{"formula": "SrCuMnGe2", "sg": "I-4m2", "case": "+3% uniaxial deformation along [001], cell otherwise fixed", "xc": "r2SCAN meta-GGA", "D(E) averaged from about 0.2 eV below to about 0.2 eV above EF [states/eV per atom]": 0.256, "spin polarisation in the vicinity of the Fermi level [%]": 36.99, "maximum site-projected spin moment [μB]": 3.961, "μ_orb of the most magnetic element [μB]": 0.012, "E_strained − E_unstrained [meV/atom]": 6.448, "axial stress under uniaxial loading (tensile positive) [GPa]": 3.413}
{"formula": "BaCuSi", "sg": "P63/mmc", "xc": "MACE-MPA-0 (machine-learned potential)", "single-crystal elastic constant C44 [GPa]": 21.58, "Poisson's ratio (Hill)": 0.271, "longitudinal sound velocity vl (polycrystalline) [km s⁻¹]": 3.792, "aggregate shear-wave velocity VS [km s⁻¹]": 2.125, "θD^el [K]": 239.7}
{"formula": "Li2BrI", "sg": "P4/mmm", "xc": "DFT-LDA", "remark": "without LO-TO splitting", "ω_max(Γ) [1/cm]": 293}
{"formula": "Co5Fe3", "sg": "Cmmm", "xc": "WC", "D(E) averaged from about 0.2 eV below to about 0.2 eV above EF [states/eV per atom]": 0.982, "spin polarisation in the vicinity of the Fermi level [%]": -67.66, "maximum site-projected spin moment [μB]": 2.672}
{"formula": "NbMnPtAl", "sg": "F-43m", "xc": "r2SCAN meta-GGA", "remark": "doubtful: the cell is unstable against strain in DFT", "Voigt–Reuss–Hill shear modulus [GPa]": 21.20, "Young's modulus (Voigt–Reuss–Hill average) [GPa]": 60.70, "single-crystal elastic constant C11 [GPa]": 147.3, "single-crystal elastic constant C12 [GPa]": 147.0, "single-crystal elastic constant C44 [GPa]": 69.94, "Poisson's ratio (Hill)": 0.431}
{"formula": "PbRuO3", "sg": "P21/m", "case": "P = 2 GPa", "xc": "rVV10", "atomic volume [Å^3/atom]": 13}
{"formula": "Ni4Te3SO4", "sg": "I4mm", "case": "non-spin-polarized", "xc": "DFT (PBEsol)", "unit cell dimension a [Å]": 5.261, "c-axis lattice parameter [Å]": 14.14, "crystal density [g/cm³]": 6.056, "mean nearest-neighbour (NN) spacing [Å]": 2.081}
{"formula": "Au8In", "sg": "I4/mmm", "case": "uniaxially strained by -2.25% along [110]", "xc": "r2SCAN meta-GGA", "unit cell dimension a [Å]": 8.733, "c-axis lattice parameter [Å]": 4.232, "crystal density [g/cm³]": 17.41, "mean nearest-neighbour (NN) spacing [Å]": 2.910, "shortest bond length from In to its first coordination sphere [Å]": 2.912, "longest In–X distance (X = first-shell neighbor) [Å]": 2.979}
{"formula": "Re3Ir", "sg": "Pm-3m", "case": "+2% biaxial (001) strain at constant perpendicular cell length", "xc": "MN12-L", "D(E) averaged from about 0.2 eV below to about 0.2 eV above EF [states/eV per atom]": 0.739, "average electron speed at the Fermi level [10⁵ m/s]": 5.456}
{"formula": "KLiCdSe2", "sg": "C2/m", "xc": "LMBJ", "hole effective mass (harmonic mean over directions) [m₀]": 0.955}
{"formula": "Nb2C", "sg": "P-3m1", "xc": "r2SCAN meta-GGA", "atomic volume [Å^3/atom]": 14}
{"formula": "Sc3GaSe3S3", "sg": "R3", "xc": "DFT (PBEsol)", "atomic volume [Å^3/atom]": 22}